According to HISS, a 2D sheet of Bi2 S3 Sb2 Te3 (P2/m) (3L) has a computed minimum vertical band gap of 0.595 eV.

At the SG4 level, a neutral W-on-Ti antisite in TiW2Mo4Al (R-3m) (32-atom cell, from the pure elements) (remark: doubtful: it includes the strain energy of another functional's geometry) shows a ΔEf of 0.20 eV.

According to HISS, C substituting for S in InS (Pnnm) (6.25% C) has a computed energy gap between occupied and unoccupied states of 1.493 eV.

At the N12-SX level, a Nb atom occupying a Sn lattice site in stannite-type Ag2ZnSnS4 (1-in-4 replacement) shows a computed energy gap between occupied and unoccupied states of 0.623 eV, a total magnetization of the cell of 0.999 μ_B and a maximum spin magnetic moment on a single atom of 0.728 μ_B.

According to DFT-PBEsol, Mn2GaGe (I4mm) has a V/N of 13.1 Å^3/atom.

According to SCAN, Mg1 S3 Te2 Zn4 (R3m) (remark: doubtful: it includes the strain energy of another functional's geometry) has a formation enthalpy of -0.75 eV/atom.

According to DFT (LDA), a 2D sheet of Co2 Ni1 Te6 (P-31m) (1 layer thick) has a work function Φ of 5.02 eV.

At the SevenNet-l3i5 (machine-learned potential) level, F substituting for O in NbO (Pm-3m) (1 in 12) shows a ΔE_sub of 1.20 eV.

According to TM, neutral antisite Al on the P sublattice in lacroixite (NaAlPO4F) (48-atom simulation cell) has a total magnetization of the cell of 2 μ_B and a maximum spin magnetic moment on a single atom of 0.567 μ_B.

According to PET-OMat-S+D3(BJ) (machine-learned potential), a Sn atom occupying an As lattice site (site 2 of 3) in As6 Pt4 Sr1 (C2/c) (1-in-24 replacement) has a ΔE_sub of 0.83 eV.

According to DFT (LDA), neutral antisite Ba on the In sublattice (site 3 of 3) in Ag6 Ba1 In6 (C2/m) (26-atom simulation cell) has an electronic DOS in a window of about ±0.4 eV centered on the Fermi energy of 0.362 states/eV per atom.

At the DFT-PBEsol level, Nb6 Zn7 (R-3m) shows an electronic DOS in a window of about ±0.4 eV centered on the Fermi energy of 0.673 states/eV per atom.